Simulation summary

| formula | case | method | remark | Hf 4f7/2 BE shift from the substrate signal [eV] |
|---|---|---|---|---|
| hydroxylated monoclinic HfO2(-111), with 2.3 terminal OH and 2.3 bridging OH per nm² | surface Hf atom (bonded to 6 O, and to O of the adsorbate; 1.8 Å below the adsorbate-free surface's top heavy atom) beside the adsorbed product of the step (O)2Hf(NEtMe)2* + H2O → (O)2Hf(NEtMe)(OH)* + HNEtMe (earlier: Hf(NEtMe)4 binds at O-H and loses NEtMe as HNEtMe, then the grafted group loses NEtMe as HNEtMe to another O-H), coverage 0.76 per nm² | HSE06 ΔSCF on r2SCAN+rVV10 geometries | its lab check passed, but had no case like this; the product may have lower forms; less sure for a transition metal in a compound | 0.12 |